Simulation summary

According to DFT (PBEsol), a sheet of MoSeTe (-2.4% biaxial strain in its plane) (remark: doubtful) has an ionization potential of 5.47 eV.
At the DFT (r2SCAN) level, a sheet of WMoS2Se2 (+3.2% uniaxial strain along a shortest lattice vector) shows an ionization potential of 5.68 eV.
At the DFT (PBEsol) level, a sheet of Ge2SSe (+1% uniaxial strain in its plane, at right angles to a shortest lattice vector) shows an ionization potential of 4.44 eV.
At the HSE06@PBE level, a 2D sheet of ordered InSe<sub>0.5</sub>S<sub>0.5</sub> (remark: doubtful) shows an ionization potential of 6.51 eV.
According to DFT (PBE), a 2D sheet of InS (using the InSe cell parameters) has an ionization potential of 6.13 eV.
According to hybrid DFT (HSE06), a sheet of SnCdSSe (remark: doubtful) has an ionization potential of 4.11 eV.
According to DFT (PBE), a 2D sheet of ordered In<sub>0.75</sub>Ga<sub>0.25</sub>S (using the In<sub>3</sub>GaSe<sub>4</sub> cell parameters) has an ionization potential of 6.13 eV.
According to DFT (PBEsol), a sheet of Bi2SSeTe (remark: doubtful) has an ionization potential of 6.25 eV.
According to PBE0@PBE, a 2D sheet of As<sub>2</sub>S<sub>3</sub> (using the As<sub>2</sub>Se<sub>3</sub> cell parameters) has an ionization potential of 6.41 eV.
According to PBE+SOC, a sheet of SnGe3Se4 (remark: doubtful) has an ionization potential of 4.41 eV.
At the PBE+SOC level, a 2D sheet of ordered W<sub>0.5</sub>Mo<sub>0.5</sub>Se<sub>2</sub> shows an ionization potential of 5.05 eV.
At the DFT (PBE) level, a 2D sheet of InSe (in-plane strain: -2%, biaxial) shows an ionization potential of 6.05 eV.
According to DFT (r2SCAN), a sheet of ScTeCl (+3.6% uniaxial strain in its plane, at right angles to a shortest lattice vector) has an ionization potential of 7.27 eV.
According to DFT (PBEsol), a 2D sheet of Sb<sub>2</sub>PCl<sub>2</sub>I has an ionization potential of 5.06 eV.
At the LAK level, a 2D sheet of ordered Sb<sub>2</sub>Se<sub>1.5</sub>Te<sub>1.5</sub> (in-plane strain: +1.5%, biaxial) (remark: doubtful) shows an ionization potential of 5.01 eV.
At the DFT (PBEsol) level, a 2D sheet of Bi<sub>2</sub>Sb<sub>4</sub>Se<sub>3</sub>Te<sub>6</sub> shows an ionization potential of 5.18 eV.
According to DFT (PBE), a 2D sheet of CrFeBr<sub>6</sub> (in-plane strain: +0.8%, biaxial) (remark: not the ground state) has an ionization potential of 6.57 eV.
According to DFT (PBE), a sheet of GeSb2Te4 (remark: doubtful) has an ionization potential of 5.26 eV.
According to DFT (PBE), a 2D sheet of HfSSe (uniaxial strain ε<sub>xx</sub> = +0.8%, x ∥ shortest lattice vector) has an ionization potential of 5.73 eV.
According to DFT (LDA), a 2D sheet of Ga<sub>6</sub>TeSe<sub>2</sub>S<sub>3</sub> (uniaxial strain ε<sub>xx</sub> = +1.6%, x ∥ shortest lattice vector) (remark: doubtful) has an ionization potential of 6.20 eV.
At the DFT (r2SCAN) level, a 2D sheet of Sb (remark: doubtful: it relaxed to a cell whose proportions differ from the given one's by over 8%) shows an ionization potential of 4.29 eV.
At the HSE06@PBE level, a 2D sheet of GeBi<sub>2</sub>Se<sub>2</sub>Te<sub>2</sub> (remark: doubtful) shows an ionization potential of 6.00 eV.
According to HSE06@PBE, a 2D sheet of ZrS<sub>2</sub> has an ionization potential of 7.02 eV.
According to hybrid DFT (HSE06), a 2D sheet of Bi<sub>2</sub>ScSbSe<sub>2</sub>Te<sub>4</sub> (in-plane strain: +1.5%, biaxial) (remark: doubtful) has an ionization potential of 5.89 eV.